YCaSe2 in No. 123 | HSE06 hybrid DFT | density of states within about 0.4 eV of the Fermi level: 0.259 states/eV per atom
Cr2AgS4 in I41/amd, neutral He interstitial, 28-atom cell | GGA-PBEsol (remark: doubtful: the cell, or its vacuum, may be too small for this result) | density of states within about 0.4 eV of the Fermi level: 0.300 states/eV per atom | spin polarisation near the Fermi level: 85.14 % | net spin moment of the cell: 22 μB
AlPd6Ta in No. 123, In_{Pd} (next to 4 Al and 8 Pd), sublattice concentration 1/24 | GGA-PBEsol | density of states within about 0.4 eV of the Fermi level: 0.460 states/eV per atom
Ni6MnCr in No. 123 | r2SCAN meta-GGA | density of states within about 0.4 eV of the Fermi level: 0.869 states/eV per atom | spin polarisation near the Fermi level: 12.61 % | largest spin moment on one atom: 3.660 μB
La4Sb3O4 in No. 5, neutral V_{O} (site 2 of 3), 33 atoms per supercell | HSE06 hybrid DFT | density of states within about 0.4 eV of the Fermi level: 0.184 states/eV per atom
CoRu3Y2 in No. 166 | GGA-PBEsol | density of states within about 0.4 eV of the Fermi level: 1.127 states/eV per atom | spin polarisation near the Fermi level: -19.65 % | largest spin moment on one atom: 0.742 μB
InIr4Se8 in No. 119 | r2SCAN meta-GGA | density of states within about 0.4 eV of the Fermi level: 0.503 states/eV per atom
Ni4LaSi in No. 65, neutral V_{Si}, 36 atoms per supercell | HSE12 | density of states within about 0.4 eV of the Fermi level: 0.319 states/eV per atom
Ru3Ge7 in No. 229, neutral V_{Ge} (7-fold site), 40 atoms per supercell | HSE06 hybrid DFT | density of states within about 0.4 eV of the Fermi level: 0.291 states/eV per atom
ZnNiPd2Sc4 in No. 166, Cd_{Zn}, sublattice concentration 1/4 | DFT-LDA | density of states within about 0.4 eV of the Fermi level: 0.783 states/eV per atom
hexagonal niobium diboride, Pd_{Nb}, sublattice concentration 1/8 | OFR2 | density of states within about 0.4 eV of the Fermi level: 0.307 states/eV per atom
Ni2Pt9Rh in No. 123 | MS1 | density of states within about 0.4 eV of the Fermi level: 1.239 states/eV per atom | spin polarisation near the Fermi level: -17.51 % | largest spin moment on one atom: 1.175 μB
Y3GeC in Cmcm, (100) surface, 3.7 Å film | r2SCAN+SOC | density of states within about 0.4 eV of the Fermi level: 0.763 states/eV per atom
NbTiHfN3 in No. 156 | HSE06 hybrid DFT (remark: doubtful: the result may have an error that comes from the set-up or the analysis) | density of states within about 0.4 eV of the Fermi level: 0.331 states/eV per atom
ZnPdYGe2 in No. 119, Cu_{Pd}, sublattice concentration 1/5 | GGA-PBEsol | density of states within about 0.4 eV of the Fermi level: 0.229 states/eV per atom
D022 VPt3 in I4/mmm, Li substituting for Pt (site 2 of 2), 1 in 24 | HSE12s | density of states within about 0.4 eV of the Fermi level: 0.547 states/eV per atom | spin polarisation near the Fermi level: 23.25 % | net spin moment of the cell: 12.15 μB | largest spin moment on one atom: 2.095 μB